Simulation summary

| Formula | Symmetry | Functional | Result |
|---|---|---|---|
| SrCaMgP2 | Cmc21 | r²SCAN+rVV10 | nearest neighbours (Mg–P) 2.54 Å; nearest neighbours (Ca–P) 2.85 Å; nearest neighbours (Sr–P) 3.07 Å |
| Cu2GaAlSe4 | I-42m | DFT-r2SCAN | nearest neighbours (Cu–Se) 2.40 Å; nearest neighbours (Al–Se) 2.42 Å; nearest neighbours (Ga–Se) 2.44 Å |